Simulation summary

| Formula | Space group | Case | Theory | Theoretical bandgap energy [eV] |
|---|---|---|---|---|
| orthorhombic Mg(ClO<sub>4</sub>)<sub>2</sub>·6H<sub>2</sub>O | Pmn2<sub>1</sub> | start: r²SCAN | GW (G0W0 from r2SCAN) | 9.65 |
| hexagonal ScCsSe<sub>2</sub> | P6<sub>3</sub>/mmc | - | HSE06 hybrid DFT | 2.22 |
| orthorhombic Zn<sub>5</sub>Ca<sub>3</sub>Ge | Ima2 | - | r2SCAN meta-GGA | 0.00 |
| Ba4MgSb2Te2 | P-4m2 | - | HSE06 hybrid DFT | 0.42 |
| monoclinic Ti<sub>3</sub>Sr<sub>2</sub>O<sub>8</sub> | C2/m | - | HSE06 hybrid DFT | 4.49 |
| Ba2TaCu3P4 | P42/nnm | - | HSE06 hybrid DFT | 0.10 |
| monoclinic AlBe<sub>4</sub>PS<sub>4</sub> | P2<sub>1</sub> | - | DFT (PBE) | 2.47 |
| orthorhombic Au<sub>4</sub>Br<sub>3</sub>Cl | Cmm2 | - | DD-r2SCANH with spin-orbit coupling | 3.06 |
| vacancy-ordered double perovskite PdRb<sub>2</sub>Br<sub>6</sub> | - | - | an optimally tuned hybrid with spin-orbit coupling | 1.99 |
| Ba2MnTcO6 | P63mc | - | r2SCAN meta-GGA | 1.25 |
| monoclinic HfMgRb<sub>2</sub>S<sub>4</sub> | C2 | - | DD-r2SCANH with spin-orbit coupling | 5.39 |
| monoclinic Sn<sub>4</sub>Cs<sub>2</sub>Se<sub>9</sub> | C2 | - | HSE06 hybrid DFT | 2.08 |